Computed values

Crystal	System	Method	Remark	Result
amorphous In-Ga-O with In:Ga = 1:5	O atom (bonded to 3 Ga at 1.89 to 1.98 Å), defect-free, quenched sample 3	HSE06 on r2SCAN geometries	such values missed their lab check; a learned potential made the glass	quadrupole coupling C_Q of ¹⁷O 5.23 MHz
amorphous-phase Ga2O3	O atom (bonded to 3 Ga; 2.69 Å from the defect) at an O vacancy holding two H (charge 0; as two H on metals; the missing O was bonded to 3 Ga; nearest metals Ga at 1.8 Å, Ga at 1.9 Å, Ga at 2.0 Å, Ga at 2.8 Å and Ga at 3.2 Å)	LAK on r2SCAN geometries	such values missed their lab check; a learned potential made the glass	quadrupole coupling C_Q of ¹⁷O 5.93 MHz
amorphous In-Zn-O with In:Zn = 1:5	O atom (bonded to 4 Zn; 3.47 Å from the defect) at interstitial H (charge -1; as H on metal; nearest metals Zn at 1.6 Å, Zn at 1.7 Å, Zn at 2.9 Å, Zn at 3.2 Å and Zn at 3.2 Å)	LAK on r2SCAN geometries	such values missed their lab check; a learned potential made the glass; usually not the lowest form at this charge; includes a lasting rearrangement of the glass	quadrupole coupling C_Q of ¹⁷O -1.45 MHz
amorphous In-Ga-Zn-O (In:Ga:Zn = 1:1:4)	O atom (bonded to 1 In, 1 Ga and 1 Zn; 2.55 Å from the defect) at interstitial H (charge -1; as H on metal; nearest metals Zn at 1.8 Å, Ga at 1.8 Å, Zn at 2.2 Å, Zn at 2.5 Å and Zn at 2.7 Å)	HSE06 on r2SCAN geometries	such values missed their lab check; a learned potential made the glass; usually not the lowest form at this charge	quadrupole coupling C_Q of ¹⁷O 5.23 MHz
amorphous In-Zn-O with In:Zn = 1:1	O atom (bonded to 2 In and 2 Zn; 3.44 Å from the defect) at an O vacancy with one H 4.1 Å away (charge -1; as H on metal; the missing O was bonded to 2 In and 2 Zn; the metals nearest to the vacant site are Zn at 1.6 Å, In at 1.8 Å, In at 2.5 Å, In at 3.1 Å and Zn at 3.3 Å)	r2SCAN	such values missed their lab check; a learned potential made the glass; metals trap two of the electrons, and in HSE06 such forms are almost never as stable as charge +1; the sign means little, as η is near 1	quadrupole coupling C_Q of ¹⁷O 2.80 MHz; field-gradient asymmetry η 0.95
amorphous Ga-Zn-O with Ga:Zn = 2:1	O atom (bonded to 3 Ga; 3.85 Å from the defect) at interstitial H (charge +1; as a hydroxyl; nearest metals Ga at 2.3 Å, Ga at 2.5 Å, Ga at 2.5 Å, Ga at 2.7 Å and Zn at 2.8 Å)	HSE06 on r2SCAN geometries	such values missed their lab check; a learned potential made the glass; includes a lasting rearrangement of the glass	quadrupole coupling C_Q of ¹⁷O 5.97 MHz
amorphous In-Ga-O with In:Ga = 1:1	O atom (bonded to 2 In and 1 Ga; 3.13 Å from the defect) at an O vacancy holding one H (charge -1; as H on metal; the missing O was bonded to 2 In and 2 Ga; nearest metals Ga at 2.3 Å, In at 2.3 Å, Ga at 2.5 Å, In at 2.7 Å and Ga at 2.8 Å)	r2SCAN	such values missed their lab check; a learned potential made the glass; it may ionize in a larger cell; metals trap two of the electrons, and in HSE06 such forms are almost never as stable as charge +1	quadrupole coupling C_Q of ¹⁷O 6.16 MHz; field-gradient asymmetry η 0.22
amorphous In-Zn-O with In:Zn = 1:2	O atom (bonded to 1 In and 3 Zn; 3.04 Å from the defect) at an O vacancy (charge +2; the missing O was bonded to 1 In and 3 Zn; nearest metals Zn at 1.6 Å, Zn at 2.2 Å, Zn at 2.2 Å, In at 3.2 Å and In at 3.3 Å)	r2SCAN	such values missed their lab check; a learned potential made the glass; includes a lasting rearrangement of the glass	quadrupole coupling C_Q of ¹⁷O -3.71 MHz; field-gradient asymmetry η 0.56
amorphous In-Ga-O with In:Ga = 1:2	O atom (bonded to 1 In and 2 Ga; 3.12 Å from the defect) at an O vacancy (charge +2; the missing O was bonded to 3 In and 1 Ga; nearest metals In at 2.3 Å, In at 2.3 Å, Ga at 2.5 Å, In at 2.9 Å and Ga at 3.6 Å)	HSE06 on r2SCAN geometries	such values missed their lab check; a learned potential made the glass; includes a lasting rearrangement of the glass	quadrupole coupling C_Q of ¹⁷O 4.44 MHz
amorphous In-Ga-Zn-O (In:Ga:Zn = 1:2:1)	O atom (bonded to 2 In, 1 Ga and 1 Zn; to 2 In and 1 Ga without the defect; 3.59 Å from the defect) at an O vacancy holding two H (charge +2; as one H on metal and a hydroxyl; the missing O was bonded to 2 Ga and 1 Zn; nearest metals Ga at 1.7 Å, Zn at 2.1 Å, Ga at 2.9 Å, Ga at 3.1 Å and Zn at 3.3 Å)	r2SCAN	such values missed their lab check; a learned potential made the glass; includes a lasting rearrangement of the glass	quadrupole coupling C_Q of ¹⁷O 2.50 MHz; field-gradient asymmetry η 0.69
amorphous Ga-Zn-O with Ga:Zn = 1:1	O atom (bonded to 1 Ga and 3 Zn; 2.89 Å from the defect) at interstitial H (charge -1; as H on metal; nearest metals Zn at 1.6 Å, Zn at 2.0 Å, Zn at 3.2 Å, Ga at 3.2 Å and Zn at 3.5 Å)	HSE06 on r2SCAN geometries	such values missed their lab check; a learned potential made the glass; usually not the lowest form at this charge; the sign means little, as η is near 1	quadrupole coupling C_Q of ¹⁷O -2.47 MHz
amorphous In-Ga-Zn-O (In:Ga:Zn = 1:3:2)	O atom (bonded to 1 In and 2 Ga at 1.83 to 2.14 Å), defect-free, quenched sample 8	r2SCAN	such values missed their lab check; a learned potential made the glass	quadrupole coupling C_Q of ¹⁷O 5.44 MHz; field-gradient asymmetry η 0.42
amorphous In-Ga-Zn-O (In:Ga:Zn = 5:1:6)	O atom (bonded to 3 In and 1 Zn at 2.00 to 2.21 Å), defect-free, quenched sample 5	HSE06 on r2SCAN geometries	such values missed their lab check; a learned potential made the glass	quadrupole coupling C_Q of ¹⁷O -2.67 MHz
amorphous In-Ga-Zn-O (In:Ga:Zn = 3:2:1)	O atom (bonded to 1 In, 1 Ga and 1 Zn; 3.31 Å from the defect) at an O vacancy (charge +2; the missing O was bonded to 1 In, 1 Ga and 1 Zn; nearest metals In at 2.2 Å, Ga at 2.5 Å, Zn at 2.7 Å, Zn at 2.7 Å and In at 3.5 Å)	r2SCAN	such values missed their lab check; a learned potential made the glass	quadrupole coupling C_Q of ¹⁷O 4.38 MHz; field-gradient asymmetry η 0.64
amorphous In-Ga-Zn oxide (In:Ga:Zn = 1:1:2)	O atom (bonded to 2 In and 2 Zn at 1.97 to 2.15 Å), defect-free, quenched sample 8	HSE06 on r2SCAN geometries	such values missed their lab check; a learned potential made the glass	quadrupole coupling C_Q of ¹⁷O -2.32 MHz
amorphous In-Ga-Zn-O (In:Ga:Zn = 2:1:1)	O atom (bonded to 3 In and 1 Ga; 2.76 Å from the defect) at an O vacancy (charge +2; the missing O was bonded to 2 In and 1 Ga; nearest metals In at 2.0 Å, In at 2.3 Å, Ga at 2.5 Å, In at 3.1 Å and In at 3.4 Å)	r2SCAN	such values missed their lab check; a learned potential made the glass; includes a lasting rearrangement of the glass	quadrupole coupling C_Q of ¹⁷O -2.61 MHz; field-gradient asymmetry η 0.62
amorphous In-Ga-Zn oxide (In:Ga:Zn = 10:1:1)	O atom (bonded to 4 In; 3.72 Å from the defect) at interstitial H (charge -1; as H on metal; nearest metals Ga at 1.6 Å, In at 2.9 Å, In at 3.1 Å, Zn at 3.2 Å and In at 3.3 Å)	r2SCAN	such values missed their lab check; a learned potential made the glass; the structure isn't a minimum in HSE06; usually not the lowest form at this charge	quadrupole coupling C_Q of ¹⁷O 2.51 MHz; field-gradient asymmetry η 0.68
amorphous Ga-Zn-O with Ga:Zn = 1:5	O atom (bonded to 1 Ga and 3 Zn at 1.87 to 2.06 Å), defect-free, quenched sample 5	HSE06 on r2SCAN geometries	such values missed their lab check; a learned potential made the glass	quadrupole coupling C_Q of ¹⁷O 3.46 MHz
amorphous In-Ga-O with In:Ga = 2:1	O atom (bonded to 1 In and 2 Ga; 3.55 Å from the defect) at an O vacancy (charge +2; the missing O was bonded to 2 In and 1 Ga; nearest metals Ga at 2.0 Å, In at 2.3 Å, In at 2.5 Å, Ga at 2.7 Å and In at 3.0 Å)	r2SCAN	such values missed their lab check; a learned potential made the glass	quadrupole coupling C_Q of ¹⁷O 4.34 MHz; field-gradient asymmetry η 0.56
amorphous In-Ga-Zn-O (In:Ga:Zn = 2:3:1)	O atom (bonded to 2 In and 1 Ga; 3.03 Å from the defect) at interstitial H (charge +1; as a hydroxyl; nearest metals Ga at 2.5 Å, In at 2.6 Å, In at 2.6 Å, In at 2.8 Å and Zn at 3.2 Å)	LAK on r2SCAN geometries	such values missed their lab check; a learned potential made the glass; includes a lasting rearrangement of the glass	quadrupole coupling C_Q of ¹⁷O 3.49 MHz
amorphous Ga-Zn-O with Ga:Zn = 5:1	O atom (bonded to 2 Ga and 1 Zn; 3.47 Å from the defect) at an O vacancy holding two H (charge 0; as two H on metals; the missing O was bonded to 2 Ga and 1 Zn; nearest metals Ga at 1.7 Å, Ga at 1.9 Å, Zn at 2.0 Å, Ga at 3.0 Å and Ga at 3.2 Å)	LAK on r2SCAN geometries	such values missed their lab check; a learned potential made the glass	quadrupole coupling C_Q of ¹⁷O -5.23 MHz
amorphous In-Ga-Zn-O (In:Ga:Zn = 2:1:3)	O atom (bonded to 1 In and 3 Zn; to 1 In and 2 Zn without the defect; 3.00 Å from the defect) at an O vacancy holding two H (charge 0; as two H on metals; the missing O was bonded to 1 Ga and 3 Zn; nearest metals Zn at 1.9 Å, Zn at 2.0 Å, Zn at 2.5 Å, Ga at 3.2 Å and Zn at 3.3 Å)	r2SCAN	such values missed their lab check; a learned potential made the glass	quadrupole coupling C_Q of ¹⁷O 4.03 MHz; field-gradient asymmetry η 0.83
amorphous In-Ga-Zn-O (In:Ga:Zn = 3:1:1)	O atom (of a hydroxyl; neighbours Ga at 1.88 Å (which has 4 O), Zn at 2.15 Å (5 O), In at 2.32 Å (6 O); H at 1.023 Å; 1.02 Å from the defect) at interstitial H (charge +1; as a hydroxyl; nearest metals In at 2.5 Å, Ga at 2.6 Å, Zn at 2.6 Å, In at 2.6 Å and In at 2.7 Å)	r2SCAN	such values missed their lab check; a learned potential made the glass	quadrupole coupling C_Q of ¹⁷O -3.74 MHz; field-gradient asymmetry η 0.79
amorphous In-Zn oxide (In:Zn = 2:1)	O atom (bonded to 3 In; 2.47 Å from the defect) at an O vacancy holding one H (charge -1; as H on metal; the missing O was bonded to 4 In; nearest metals In at 1.7 Å, In at 2.4 Å, In at 2.5 Å, In at 2.5 Å and Zn at 2.8 Å)	r2SCAN	such values missed their lab check; a learned potential made the glass; it may ionize in a larger cell; metals trap two of the electrons, and in HSE06 such forms are almost never as stable as charge +1; includes a lasting rearrangement of the glass	quadrupole coupling C_Q of ¹⁷O 4.60 MHz; field-gradient asymmetry η 0.79